a free-standing (011) film of 8 cation layers cut from polar orthorhombic (Pca21) HfO2, polar axis c, with 2 × (O replaced by 2 F) on each face per 37 Å² cell by LDA on r²SCAN+rVV10 geometries (remark: not checked against measurements; includes the effect of the field from its faces' net charge; rough, as the bare film leaves this phase) => energy change from the bare film (per O replaced by 2 F, taking up HF and giving off H2O, negative if favorable) -2.054 eV
Pca2_1 ZrO$_2$ (011) slab in vacuum (8 cation layers), polar axis c, with 1 × (O replaced by NH) on each face per 38 Å² cell, faces named by its polarization as cut by LDA on r²SCAN+rVV10 geometries (remark: not checked against measurements; the film left that phase as it relaxed, and what it became depends on the search; rough, as the bare film leaves this phase) => energy change from the bare film (per O replaced by NH, taking up NH3 and giving off H2O, negative if favorable) 1.131 eV
a free-standing (001) film of 6 cation layers cut from polar orthorhombic (Pca21) Hf0.5Zr0.5O2, polar axis c, Hf and Zr in alternate planes, with 1 H2O taken up on each face and 1 × (H⁺ taken off on the positive face and H⁺ added on the negative face) per 26 Å² cell by r²SCAN on r²SCAN+rVV10 geometries (remark: not checked against measurements; rough, as the bare film leaves this phase) => energy change from the bare film (per cell, taking up H2O, negative if favorable) -2.896 eV